First-principles data

Ti2MnFePt2Al2 (P-4m2), Ag substituting for Fe, 1 in 4
functional: PBEsol+DMFT
largest paramagnetic-state d-shell local moment at long times: 1.141 Bohr magnetons
maximum instantaneous local moment of a d shell: 1.911 Bohr magnetons

MgScNi (001) surface (Cmcm, no. 63), 9.4 Å film
functional: mBEEF
remark: doubtful: it includes the strain energy of another functional's geometry
E_surf: 1.33 J/m2

Ga2S2Te (I41md, no. 109)
functional: r2SCAN0
calculated widest gap in the density of states around EF: 4.032 eV
calculated energy gap between occupied and unoccupied states: 4.032 eV

ordered Mg0.8Zn0.2Rh (P4/mmm, no. 123)
functional: r2SCAN
calculated band gap: 0.00 eV